Simulation summary

Formula & Symmetry & System & Functional & Remark & Result & observed \\
\hline
VSi2 & No. 63 & - & r2SCAN & - & energy of formation -0.28 eV per atom & VSi2 (P6222): formation enthalpy -0.43364 eV/atom (298 K) \\
GdO(NO3) & No. 39 & (010) surface plane & HSE06, as a correction to r2SCAN+rVV10 & - & ionisation energy by HSE06 8.56 eV; electron affinity by HSE06 3.85 eV & - \\
(150) LaNi2Si surface & No. 63 & spin-paired calculation & r2SCAN & - & work function 3.45 eV & - \\
AgBiF4 & No. 123 & - & r2SCAN0 & - & volume 15.0 Å³ per atom & - \\
(01-11) SrGaGeH surface & No. 156 & - & r2SCAN+rVV10 & may be polar & surface energy 1.12 J/m² & - \\
Hf5Re4Cu & No. 123 & - & r2SCAN & - & density 16.28 g/cm³; energy above competing phases 34 meV/atom; cohesive energy 6.91 eV/atom; states at Fermi level 0.68 per eV per atom & - \\
Lu24Cu7TiO48 & No. 1 & - & r2SCAN+U & - & volume 12.2 Å³ per atom & - \\
Al3BN4 & No. 8 & - & HSE06 & - & computed band gap 5.32 eV & - \\